{"formula": "Fe4CoPd15", "sg": "P4/mmm", "xc": "DFT (r2SCAN)", "magnetic moment per atom [μB per atom]": 1.0}
{"formula": "TlGdP4O12", "sg": "C2/c", "xc": "DFT (r2SCAN)", "magnetic moment per atom [μB per atom]": 0.4}
{"formula": "Y6Al7", "sg": "R-3m", "xc": "DFT (r2SCAN)", "magnetic moment per atom [μB per atom]": 0.1}
{"formula": "AgCuHg2F8", "sg": "P-1", "xc": "DFT (r2SCAN)", "magnetic moment per atom [μB per atom]": 0.0}
{"formula": "BaCo₂Al₃", "sg": "Cmcm", "xc": "DFT (r2SCAN)", "magnetic moment per atom [μB per atom]": 0.0}
{"formula": "CrAu5", "sg": "Amm2", "xc": "DFT (r2SCAN)", "magnetic moment per atom [μB per atom]": 0.0}
{"formula": "SrMg₃₀MnO₃₂", "sg": "P4/mmm", "xc": "r2SCAN+U", "magnetic moment per atom [μB per atom]": 0.1}
{"formula": "KCuBr₂F", "sg": "P2₁/m", "xc": "r2SCAN+rVV10", "magnetic moment per atom [μB per atom]": 0.0}
{"formula": "SrCdCo2F8", "sg": "Cmmm", "xc": "r2SCAN+U", "magnetic moment per atom [μB per atom]": 0.0}
{"formula": "LiCaPdF₆", "sg": "P4₂nm", "xc": "DFT (r2SCAN)", "magnetic moment per atom [μB per atom]": 0.1}
{"formula": "HgVSbCl₆", "sg": "P312", "xc": "r2SCAN+U+rVV10", "magnetic moment per atom [μB per atom]": 0.2}
{"formula": "Ba2Ru3O10", "sg": "C2/m", "xc": "DFT (r2SCAN)", "magnetic moment per atom [μB per atom]": 0.0}
{"formula": "NbFeOsGa", "sg": "F4̄3m", "xc": "DFT (r2SCAN)", "magnetic moment per atom [μB per atom]": 0.0}
{"formula": "MgTi₂Pt₃", "sg": "P4/mmm", "xc": "DFT (r2SCAN)", "magnetic moment per atom [μB per atom]": 0.0}
{"formula": "C₄H₄N₂NiO₁₀V₄", "sg": "Cmcm", "xc": "r2SCAN+rVV10", "magnetic moment per atom [μB per atom]": 0.2}
{"formula": "CaLaTiO₄", "sg": "Aem2", "xc": "r2SCAN+U", "magnetic moment per atom [μB per atom]": 0.0}